{"compound": "NbAl2Co", "space_group": "I4/mmm", "system": "spins alternating (001) planes", "method": "r2SCAN", "near-Fermi-level density of states (DOS, window half-width ≈ 0.4 eV) [states/eV per atom]": 0.747, "largest atomic spin magnetic moment [Bohr magnetons]": 1.859}